| crystal | space group | functional | remark | result |
|---|---|---|---|---|
| antiperovskite Mg3PN | - | r2SCAN | - | −ΔE for reaction with Mg(s) 0.00 eV per Mg atom; weight gain in the first step of magnesium uptake 0.0 % |
| ScNbGaC | P-6m2 | r2SCAN | the crystal is unstable | −ΔE for reaction with Mg(s) 0.92 eV per Mg atom |
| Hf6NiAlSb | P-6 | r2SCAN | - | −ΔE for reaction with Mg(s) 0.00 eV per Mg atom; weight gain in the first step of magnesium uptake 0.0 % |
| V6CN2 | P312 | r2SCAN+rVV10 | - | −ΔE for reaction with Mg(s) 0.00 eV per Mg atom; weight gain in the first step of magnesium uptake 0.0 % |